DFT results

Formula & Symmetry & System & Theory & Result & measured \\
\hline
tantalum nitride (TaN) & P-6m2 & on the lattice of MoN & r2SCAN meta-GGA & theoretical energy band gap 0.00 eV & unstrained TaN (ε, hexagonal B35): band gap = 0 eV (a metal, no gap) \\
PdRh3 intermetallic & Pm-3m & - & DFT (PBEsol) & near-Fermi-level density of states (DOS, window half-width ≈ 0.2 eV) 1.822 states/eV per atom; polycrystalline shear modulus in the Voigt-Reuss-Hill approximation 129.7 GPa; E_Hill 335.5 GPa; second-order elastic constant C11 394.3 GPa; second-order elastic constant C12 208.7 GPa; second-order elastic constant C44 162.3 GPa & - \\